Calculated properties

[LDA+SOC] TiAg in Pmma, -2.4% biaxial strain in the (010) plane: net magnetic moment = 0.37 μB/atom
[DFT (LDA)] orthorhombic iron oxide FeO in Cmcm, orthorhombic: net magnetic moment = 0.00 μB/atom
[hybrid DFT (HSE06)] rhombohedral iron nickel fluoride FeNiF₆ in R3̄, rhombohedral: net magnetic moment = 0.25 μB/atom
[DFT (PBEsol)] Mn2Pb in P63/mmc: net magnetic moment = 2.05 μB/atom